Calculated properties

SiGe in P3m1, +3.6% biaxial strain in the (0001) plane by LDA => lowest ω_opt(Γ) (< 0 if imaginary) 64.47 cm^-1
PtZrS₄ in P2/m, +1.6% (100) biaxial strain, out-of-plane dimension fixed by PBE+D3(BJ) => lowest ω_opt(Γ) (< 0 if imaginary) -117.5 cm^-1
Pb₃SnSe₂Te₂ in Pm by rVV10 => lowest ω_opt(Γ) (< 0 if imaginary) 23.38 cm^-1
zinc-blende SiC, -1.5% [001] uniaxial strain, lateral dimensions fixed by MEAM (force field) => lowest ω_opt(Γ) (< 0 if imaginary) 1151 cm^-1